| Crystal | Case | Theory | Remark | O 1s binding energy shift in the initial-state approximation, relative to the O mean in the pristine film [eV] | Initial-state ΔBE(O 1s) vs. the same atom without the defect [eV] |
|---|---|---|---|---|---|
| amorphous form of InGaZnO4 | O atom (bonded to 2 In and 1 Ga; 2.93 Å from the defect) at an O vacancy (charge 0; the missing O was bonded to 3 In and 1 Zn; nearest metals In at 1.3 Å, In at 2.1 Å, Zn at 2.2 Å, In at 2.9 Å and Ga at 3.0 Å) | r²SCAN | not checked against measurements; a learned potential made the glass; with the core hole its sign may differ | -0.15 | 0.26 |
| amorphous In-Ga-Zn-O (In:Ga:Zn = 1:3:6) | O atom (bonded to 1 In and 2 Ga; 2.17 Å from the defect) at interstitial H (charge +1; as a hydroxyl; nearest metals Ga at 2.4 Å, Zn at 2.4 Å, Ga at 2.6 Å, In at 2.9 Å and Ga at 3.1 Å) | r²SCAN | not checked against measurements; a learned potential made the glass; without the cell's charged background, about 0.2 eV higher per unit of positive charge; with the core hole its sign may differ | 0.78 | 0.23 |
| amorphous In-Ga-Zn-O (In:Ga:Zn = 1:1:2) | O atom (of a hydroxyl; neighbours Zn at 2.08 Å (which has 5 O), Zn at 2.10 Å (4 O), In at 2.35 Å (3 O); H at 0.969 Å; 0.97 Å from the defect) at interstitial H (charge -1; as a hydroxyl; nearest metals Zn at 2.3 Å, Zn at 2.5 Å, Zn at 2.6 Å, In at 2.9 Å and Zn at 2.9 Å) | r²SCAN | not checked against measurements; a learned potential made the glass; it may ionize in a larger cell; metals trap two of the electrons, and in HSE06 such forms are almost never as stable as charge +1; includes a lasting rearrangement of the glass; without the cell's charged background, about 0.2 eV higher per unit of positive charge; with the core hole its sign may differ | 0.72 | 0.84 |
| amorphous In-Ga-Zn-O (In:Ga:Zn = 1:2:1) | O atom (bonded to 2 In and 1 Ga; 2.78 Å from the defect) at an O vacancy holding one H (charge +1; as H on metal; the missing O was bonded to 1 In, 2 Ga and 1 Zn; nearest metals Ga at 1.8 Å, In at 2.0 Å, Ga at 2.5 Å, Zn at 2.6 Å and Ga at 3.7 Å) | r²SCAN | not checked against measurements; a learned potential made the glass; without the cell's charged background, about 0.2 eV higher per unit of positive charge; with the core hole its sign may differ | -0.30 | 0.03 |
| amorphous In-Ga-Zn oxide (In:Ga:Zn = 2:1:1) | O atom (bonded to 2 Ga and 1 Zn; 3.71 Å from the defect) at interstitial H (charge -1; as a hydroxyl; nearest metals Ga at 2.4 Å, Zn at 2.6 Å, Ga at 2.6 Å, Ga at 2.6 Å and In at 2.9 Å) | r²SCAN | not checked against measurements; a learned potential made the glass; the structure isn't a minimum in HSE06; metals trap two of the electrons, and in HSE06 such forms are almost never as stable as charge +1; includes a lasting rearrangement of the glass; without the cell's charged background, about 0.2 eV higher per unit of positive charge; with the core hole its sign may differ | -0.33 | 0.02 |
| amorphous In-Ga-Zn oxide (In:Ga:Zn = 1:3:2) | O atom (bonded to 1 Ga and 3 Zn; 3.16 Å from the defect) at an O vacancy (charge +2; the missing O was bonded to 1 In, 1 Ga and 1 Zn; nearest metals Zn at 2.4 Å, In at 2.5 Å, Ga at 2.8 Å, Zn at 3.1 Å and Zn at 3.3 Å) | r²SCAN | not checked against measurements; a learned potential made the glass; without the cell's charged background, about 0.2 eV higher per unit of positive charge; with the core hole its sign may differ | 0.07 | -0.06 |
| amorphous In-Ga oxide (In:Ga = 3:1) | O atom (bonded to 2 In and 1 Ga; 3.42 Å from the defect) (the higher in shift of 2 such) at interstitial H (charge +1; as a hydroxyl; nearest metals In at 2.5 Å, In at 2.7 Å, In at 2.7 Å, Ga at 2.8 Å and Ga at 2.9 Å) | r²SCAN | not checked against measurements; a learned potential made the glass; includes a lasting rearrangement of the glass; without the cell's charged background, about 0.2 eV higher per unit of positive charge; with the core hole its sign may differ | 0.14 | -0.12 |
| amorphous form of Ga2O3 | O atom (bonded to 3 Ga; 2.50 Å from the defect) at an O vacancy holding two H (charge +2; as one H on metal and a hydroxyl; the missing O was bonded to 4 Ga; nearest metals Ga at 1.8 Å, Ga at 2.1 Å, Ga at 2.2 Å, Ga at 2.4 Å and Ga at 3.3 Å) | r²SCAN | not checked against measurements; a learned potential made the glass; without the cell's charged background, about 0.2 eV higher per unit of positive charge; with the core hole its sign may differ | 0.14 | 0.41 |